crystal & symmetry & theory & result & observed \\
\hline
tetragonal lithium carbodiimide & I4/mmm, #139 & DFT (r2SCAN) & ρ_calc 1.53 g cm⁻³; decomposition energy (negative if stable) -367 meV per atom; cohesive energy 4.83 eV atom⁻¹ & density 1.51 g/cm³ (tetragonal) \\
tetragonal chromium(III) tantalate & P-42_1m, #113 & r2SCAN+U & formation energy -2.88 eV atom⁻¹ & - \\
Fe3O2F4 & P42/mnm & r2SCAN+U & magnetic moment per atom 0.00 Bohr magnetons per atom & - \\
La4Ni5Cu2 & P2/m & DFT (r2SCAN) & G 22 GPa; modulus of elasticity in tension 61 GPa & - \\